Computed values

With vdW-DF-cx, we obtain for Al3 C4 Mo1 [R-3m] (remark: doubtful: it includes the strain energy of another functional's geometry) a formation enthalpy of 0.22 eV per atom.

Calculations on Ba2 Hg1 P2 [Cmc21] with MS-B86bl (remark: doubtful: it includes the strain energy of another functional's geometry) yield a formation enthalpy of -0.90 eV per atom.

Calculations on As1 In3 N1 Sb1 [Cm] (Cm ordered phase, 67% dissimilar pairs) with SevenNet-0 (machine-learned potential) yield a formation enthalpy of 0.09 eV per atom.

With r²SCAN, we obtain for Ag3 Ca4 Rh1 [R-3m] a formation enthalpy of -0.30 eV per atom.